Computed values

rev-vdW-DF2 run on TaNb2Al(1 1 0) (#123), 9.5 Å film finished: N(E) within ~0.2 eV of EF = 0.961 states/eV per atom